Formula & System & Functional & Average DOS within approximately ±0.4 eV of the Fermi level [states/eV per atom] \\
\hline
C15 Cr2Ti & chromium-site hafnium, 1 in 16 & SG4 & 0.810 \\